an isolated pair of neutral Ru and I atoms, lowest electronic state found, relative to the separate atoms by scalar-relativistic PBE0 (remark: not checked against measurements) => potential energy of interaction with the atoms 1.4 Å apart 47.77 eV, potential energy of interaction with the atoms 1.5 Å apart 30.34 eV, potential energy of interaction with the atoms 1.6 Å apart 18.71 eV, potential energy of interaction with the atoms 1.8 Å apart 5.806 eV, potential energy of interaction with the atoms 2 Å apart 0.257 eV, potential energy of interaction with the atoms 2.2 Å apart -1.986 eV
reaction Ru(Cp)* → Ru(cyclo[CCHCHCHCH])* + H* on Ru(10-15) by r2SCAN+rVV10//rev-vdW-DF2 (remark: this method puts whole depositions too far uphill) => ΔrE for separately adsorbed species 0.00 eV